First-principles data

When Ga$_{4}$TeSe$_{2}$S (Pm, No. 6) is calculated with HISS+SOC, the calculated band gap is 1.9 eV.

We ran DFT (PBEsol) on Cd$_{2}$Mg$_{2}$S$_{3}$Te (R3m, No. 160) and found that its formation enthalpy is -0.9 eV per atom.

When PtS$_{2}$ (Fd$\bar{3}$m, No. 227) is calculated with r²SCAN0, the calculated direct band gap is 2.940 eV.

We ran DFT-LDA on Ga4Se3STe2 (Cm) and found that its formation enthalpy is -0.5 eV per atom.

We ran DFT (PBEsol) on InScO$_{3}$ (R3c, No. 161) (remark: without LO-TO splitting) and found that its maximum zone-center phonon frequency (no LO-TO splitting) is 624 cm-1.

We ran r2SCAN meta-GGA on CrCuTe$_{4}$ (P2/m, No. 10) (-1.5% isotropic strain within the (100) plane) and found that its unit-cell edge length a is 5.695 angstrom, its unit-cell parameter b is 3.909 angstrom, its c is 7.131 angstrom, its density is 6.550 g/cm3, its ⟨d$_{NN}$⟩ is 2.640 angstrom and its distance from copper to the closest atom in its first coordination shell is 2.550 angstrom.

We ran DFT-LDA on GeO$_{2}$ (I$\bar{4}$m2, No. 119) (remark: doubtful: it includes the strain energy of another functional's geometry) and found that its formation enthalpy is -1.8 eV per atom. Experiment gives GeO2 (phase not stated) a formation enthalpy of -580 kJ/mol (298 K).

When Hf$_{2}$TaNb$_{3}$N$_{6}$ (R32, No. 155) is calculated with SevenNet-l3i5 (machine-learned potential), the bulk modulus B$_{0}$ is 271 GPa.

When Cd$_{2}$SbAsS$_{4}$Br$_{2}$ (Cm, No. 8) is calculated with HSE06 hybrid DFT, the calculated band gap is 1.9 eV.

When Ag$_{2}$GeS$_{2}$Se (Cmc2$_{1}$, No. 36) is calculated with DFT (PBEsol) (remark: doubtful: the gap is so narrow that the bands may be inverted), the m$_{e}$* is 0.07 mₑ.

When Ti$_{2}$MoSb (P4/mmm, No. 123) is calculated with DFT-LDA (remark: without LO-TO splitting), the maximum zone-center phonon frequency (no LO-TO splitting) is 285 cm-1.

We ran PBEsol0+SOC on Hg4SSeTe2 (No. 121) (uniaxial [110] strain of +2.4%) and found that its cell volume per atom is 30 Å3/atom.